DFT results

Ba3Al2In4 (C2/m, no. 12) / SG4 / density of states N(E) averaged over approximately E_F ± 0.2 eV: 0.514 states/eV per atom